Calculated properties

PBEsol predicts that ScBiAs2O8 (Pnc2) has a directionally averaged hole effective mass (harmonic mean) of 0.932 m_e, an arithmetic mean of the Voigt and Reuss shear moduli of 49.28 GPa, an E_VRH of 132.1 GPa, a highest Γ-point phonon frequency of the simulation cell of 813.0 cm-1, a BiAsO₄–ScAsO₄ mixing energy (Pbcn endmembers as reference) of 26.15 meV/atom and a ν_VRH of 0.340. r2SCAN predicts that Sn₂PbSrO₆ (R3) (+0.8% uniaxial strain parallel to [0001]) has an a-axis lattice constant of 5.567 Å, a c lattice constant of 17.00 Å, a mass density of 6.861 g/cm3, a ⟨d_NN⟩ of 2.134 Å, a smallest first-neighbour distance of lead of 2.348 Å and a longest Pb–neighbour distance in the first coordination sphere of 2.348 Å. r2SCAN predicts that Al₃Ga₂Ti (P-4m2) has an electronic density of states near the Fermi level (within about 0.2 eV) of 0.365 states/eV per atom. HSE06 gives In₂Ag₂SeSTe₂ (P1) a highest Γ-point phonon frequency of the simulation cell of 294.6 cm-1 and an AgInSTe–AgInSeTe mixing energy (Cc endmembers as reference) of 0.392 meV/atom. r²SCAN+D3(BJ)-ATM predicts that Zn₂BeS₃ (Imm2) has a directionally averaged hole effective mass (harmonic mean) of 0.480 m_e. PET-OMat-S (machine-learned potential) gives CdPt₄Ba (F-43m) a frequency of the lowest Γ-point optical mode (negative values denote imaginary frequencies) of 57.36 cm-1. MACE-MPA-0 (machine-learned potential) predicts that Y₂GeO₅ (Cmc2₁) has a frequency of the lowest Γ-point optical mode (negative values denote imaginary frequencies) of 85.82 cm-1. PBEsol gives Fe₉Ge (C2/m) (at p = 5 GPa) an electronic density of states near the Fermi level (within about 0.2 eV) of 0.939 states/eV per atom, a spin polarization near the Fermi level of 2.10 % and a highest spin moment of any atom of 2.294 μ_B. rVV10 predicts that Bi2Sb2S2Te3Se (Cm) has an arithmetic mean of the Voigt and Reuss shear moduli of 19.65 GPa, an E_VRH of 49.60 GPa, a highest Γ-point phonon frequency of the simulation cell of 215.0 cm-1, a BiSbSTe₂–BiSbSSe₂ mixing energy (C2/m endmembers as reference) of 11.41 meV/atom and a ν_VRH of 0.262. PBEsol predicts that In₄CdAs₄S (R3m) has a frequency of the lowest Γ-point optical mode (negative values denote imaginary frequencies) of 29.04 cm-1, an average lattice thermal conductivity at room temperature of 13.93 W m-1 K-1, a κ_L (⊥ c, 300 K) of 15.04 W m-1 K-1 and a directionally averaged lattice thermal conductivity at room temperature without isotope scattering of 14.05 W m-1 K-1. r2SCAN gives Bi₃Au₆Te₂Se (Cm) a frequency of the lowest Γ-point optical mode (negative values denote imaginary frequencies) of 23.40 cm-1. HSE06+D3(BJ) gives VMgI₄ (R-3m) (+1.2% uniaxial strain parallel to [11-20]) an average volume per atom of 32 Å³ per atom. r²SCAN+D3(BJ) predicts that Ti₃SeS₅ (R3) (with the lattice vectors of Zr₃SeS₅) (remark: without LO-TO splitting) has a maximum zone-center phonon frequency (no LO-TO splitting) of 302 cm-1. r²SCAN+D3(BJ)-ATM gives AlTa (P-6m2) an average volume per atom of 17 Å³ per atom. HSE06 predicts that PdZrSi (P-62m) has an electronic density of states near the Fermi level (within about 0.2 eV) of 0.307 states/eV per atom. PBEsol gives Ga₂ZnPdSr (I-4m2) a frequency of the lowest Γ-point optical mode (negative values denote imaginary frequencies) of 39.82 cm-1. GAM gives Hf₄AlN₄ (I4/m) (at p = 4 GPa) an electronic density of states near the Fermi level (within about 0.2 eV) of 0.468 states/eV per atom. PBEsol gives BeCdZn2Se4 (Cm) a directionally averaged hole effective mass (harmonic mean) of 0.279 m_e, an arithmetic mean of the Voigt and Reuss shear moduli of 27.25 GPa, an E_VRH of 71.46 GPa, a ν_VRH of 0.311 and an isotropic aggregate V_P of 4.327 km/s. PET-OMat-S (machine-learned potential) gives Cu₂LaCaAs₂ (P-3m1) a frequency of the lowest Γ-point optical mode (negative values denote imaginary frequencies) of 84.42 cm-1. HSE06 predicts that Ti2MoNi (Fm-3m) (remark: doubtful: it includes the strain energy of another functional's geometry) has a formation energy from the elements of -0.3 eV per atom. PBEsol gives OsRbCsO₂F₄ (Cm) (+1.5% equibiaxial strain in (001)) a frequency of the lowest Γ-point optical mode (negative values denote imaginary frequencies) of 45.18 cm-1. PBEsol gives RuKF₆ (R-3) a bulk modulus K of 2 GPa. HSE06 gives Cd3Pt4Cu (I4/mmm) a formation energy from the elements of -0.4 eV per atom. PBEsol gives ScSe₂ (C2/m) an average volume per atom of 21 Å³ per atom.